Computed values

## L12 Ag$_3$In, uniaxial strain ∥ [001]: +1%
DFT-PBE results
remark: doubtful: the k-mesh, or the interpolation on it, may be too coarse
lowest zone-center optical phonon frequency (negative if imaginary): 83.48 1/cm

## Ti2CuAl [Cmmm]
DFT-PBEsol results
electronic density of states near the Fermi level (within about 0.2 eV): 1.043 states/eV per atom
Fermi velocity averaged over the Fermi surface: 3.021 10⁵ m/s